DFT results

gas-phase dissociative electron attachment e⁻ + SiCl3(OSiMe3) → SiCl2(OSiMe3) + Cl⁻ / B2GP-PLYP-D3(BJ)//ωB97X-D3(BJ) (remark: not checked against measurements) / thermodynamic threshold (T = 0 K): 1.25 eV
dissociative electron ionisation of an isolated NH2Br molecule into NHBr⁺, atomic hydrogen and 2 outgoing electrons / B2GP-PLYP-D3(BJ)//ωB97X-D3(BJ) (remark: not checked against measurements; a ground state's spin is unsure) / thermodynamic threshold (T = 0 K): 14.02 eV
gas-phase dissociative ionization e⁻ + SnH3(tBu) → SnH2(tBu)⁺ + H + 2 e⁻ / CCSD(T)//ωB97X-D3(BJ) (remark: not checked against measurements) / thermodynamic threshold (T = 0 K): 10.09 eV
gas-phase dissociative ionization e⁻ + BMe(NEtMe) → BMe + NEtMe⁺ (rearranged) + 2 e⁻ / B2GP-PLYP-D3(BJ)//ωB97X-D3(BJ) (remark: not checked against measurements) / thermodynamic threshold (T = 0 K): 9.36 eV
electron-impact dissociative attachment of SnFI2 gas forming SnFI and I⁻ / r²SCAN-D4//ωB97X-D3(BJ) (remark: not checked against measurements) / thermodynamic threshold (T = 0 K): -1.99 eV
gas-phase dissociative electron attachment e⁻ + WOCl4(OMe2) → WCl4(OMe2)⁻ + O / ωB97M-V//ωB97X-D3(BJ) (remark: not checked against measurements) / thermodynamic threshold (T = 0 K): 3.64 eV
dissociative electron ionisation of an isolated CF3OCHF2 molecule into CF3OCF2⁺, atomic hydrogen and 2 outgoing electrons, parent molecule: difluoromethyl trifluoromethyl ether / B2GP-PLYP-D3(BJ)//ωB97X-D3(BJ) (remark: this method's mean absolute error is over its lab check's limit) / thermodynamic threshold (T = 0 K): 12.50 eV
dissociative electron attachment to gas-phase GaH(NH2) producing GaH⁻ and NH2 / B2GP-PLYP-D3(BJ)//ωB97X-D3(BJ) (remark: not checked against measurements) / thermodynamic threshold (T = 0 K): 2.15 eV
gas-phase EI fragmentation pathway OsH2 + e⁻ → OsH + H⁺ + 2e⁻ / PBE0-D3(BJ)//ωB97X-D3(BJ) (remark: not checked against measurements) / thermodynamic threshold (T = 0 K): 16.49 eV
electron-impact dissociative attachment of CrO2Br gas forming CrOBr and O⁻ / r²SCAN-D4//ωB97X-D3(BJ) (remark: not checked against measurements; the double hybrid and the other functionals disagree) / thermodynamic threshold (T = 0 K): 3.65 eV
the gas-phase dissociative electron attachment e⁻ + HfH(iPr)3 → Hf(iPr)3⁻ + H / PBE0-D3(BJ)//ωB97X-D3(BJ) (remark: not checked against measurements) / thermodynamic threshold (T = 0 K): 3.09 eV
gas-phase EI fragmentation pathway HfF2Cl2 + e⁻ → HfF2Cl + Cl⁺ + 2e⁻ / PBE0-D3(BJ)//ωB97X-D3(BJ) (remark: not checked against measurements) / thermodynamic threshold (T = 0 K): 18.19 eV
the gas-phase dissociative electron attachment e⁻ + ZrCl3(OMe) → ZrCl2(OMe) + Cl⁻ / B2GP-PLYP-D3(BJ)//ωB97X-D3(BJ) (remark: not checked against measurements) / thermodynamic threshold (T = 0 K): 1.53 eV
the gas-phase dissociative electron attachment e⁻ + AsO2I → AsOI⁻ + O / PBE0-D3(BJ)//ωB97X-D3(BJ) (remark: not checked against measurements) / thermodynamic threshold (T = 0 K): 0.89 eV
dissociative electron ionisation of an isolated SiBr4 molecule into SiBr3⁺, atomic bromine and 2 outgoing electrons / PBE0-D3(BJ)//ωB97X-D3(BJ) (remark: not checked against measurements) / thermodynamic threshold (T = 0 K): 11.36 eV
Ta⁺ + Br + 2e⁻ channel of gas-phase TaBr electron ionization / PBE0-D3(BJ)//ωB97X-D3(BJ) (remark: not checked against measurements; a ground state's spin is unsure; an atom's spin-orbit lowering may be too small) / thermodynamic threshold (T = 0 K): 11.03 eV
the gas-phase ion-pair formation e⁻ + CHF2CN → CHF2⁺ + CN⁻ + e⁻, parent molecule: difluoroacetonitrile / ωB97M-V//ωB97X-D3(BJ) (remark: not checked against measurements) / thermodynamic threshold (T = 0 K): 9.48 eV
gas-phase dissociative ionization e⁻ + FeCpH(CO)2 → FeCp(CO)2⁺ + H + 2 e⁻ / r²SCAN-D4//ωB97X-D3(BJ) (remark: not checked against measurements) / thermodynamic threshold (T = 0 K): 10.09 eV
reaction SeI3(g) + e⁻ → SeI2⁻(g) + I(g) / PBE0-D3(BJ)//ωB97X-D3(BJ) (remark: not checked against measurements) / thermodynamic threshold (T = 0 K): -1.97 eV
CO⁺ + Mn + 2e⁻ fragmentation channel of gas-phase Mn(CO) under electron ionization / CCSD(T)//ωB97X-D3(BJ) (remark: not checked against measurements) / thermodynamic threshold (T = 0 K): 14.01 eV
gas-phase ion-pair formation e⁻ + HfF4(NHMe2) → HfF4⁻ + HNMe2⁺ + e⁻ / ωB97M-V//ωB97X-D3(BJ) (remark: not checked against measurements) / thermodynamic threshold (T = 0 K): 9.03 eV
the gas-phase dissociative electron attachment e⁻ + ReOF3 → ReOF2⁻ + F / r²SCAN-D4//ωB97X-D3(BJ) (remark: not checked against measurements; a ground state's spin is unsure) / thermodynamic threshold (T = 0 K): 2.80 eV
the gas-phase dissociative ionization e⁻ + Zr(OiPr)2 → Zr(OiPr) + OiPr⁺ (rearranged) + 2 e⁻ / ωB97M-V//ωB97X-D3(BJ) (remark: not checked against measurements; a ground state's spin is unsure; spin-contaminated) / thermodynamic threshold (T = 0 K): 10.50 eV
gas-phase dissociative electron attachment e⁻ + AlMe3(NHMe2) → AlMe3⁻ + HNMe2 / PBE0-D3(BJ)//ωB97X-D3(BJ) (remark: not checked against measurements) / thermodynamic threshold (T = 0 K): 1.16 eV
reaction RuO2(OH)2(g) + e⁻ → RuO2(OH)(g) + OH⁺(g) + 2e⁻ / ωB97M-V//ωB97X-D3(BJ) (remark: not checked against measurements) / thermodynamic threshold (T = 0 K): 15.68 eV
gas-phase dissociative ionization e⁻ + Mo(NtBu)(OH) → Mo(OH) + NtBu⁺ (rearranged) + 2 e⁻ / r²SCAN-D4//ωB97X-D3(BJ) (remark: not checked against measurements) / thermodynamic threshold (T = 0 K): 10.63 eV
the gas-phase dissociative ionization e⁻ + POCl → PO + Cl⁺ + 2 e⁻ / ωB97M-V//ωB97X-D3(BJ) (remark: not checked against measurements) / thermodynamic threshold (T = 0 K): 16.81 eV
gas-phase dissociative ionization e⁻ + SiH(NEt2)2 → SiH(NEt2) + NEt2⁺ (rearranged) + 2 e⁻ / r²SCAN-D4//ωB97X-D3(BJ) (remark: not checked against measurements) / thermodynamic threshold (T = 0 K): 7.46 eV
the gas-phase dissociative electron attachment e⁻ + GaH2(OtBu) → GaH2 + OtBu⁻ / PBE0-D3(BJ)//ωB97X-D3(BJ) (remark: not checked against measurements) / thermodynamic threshold (T = 0 K): 2.22 eV
dissociative electron attachment to gas-phase HOCH2CH2OH producing CH2CH2OH⁻ and OH, parent molecule: ethylene glycol / r²SCAN-D4//ωB97X-D3(BJ) (remark: not checked against measurements) / thermodynamic threshold (T = 0 K): 3.31 eV
the gas-phase ion-pair formation e⁻ + FeCpEt(CO) → FeEt(CO)⁺ (rearranged) + Cp⁻ + e⁻ / r²SCAN-D4//ωB97X-D3(BJ) (remark: not checked against measurements; a ground state's spin is unsure) / thermodynamic threshold (T = 0 K): 8.91 eV
gas-phase ion-pair dissociation e⁻ + TiF2 → TiF⁺ + F⁻ + e⁻ / B2GP-PLYP-D3(BJ)//ωB97X-D3(BJ) (remark: not checked against measurements) / thermodynamic threshold (T = 0 K): 9.99 eV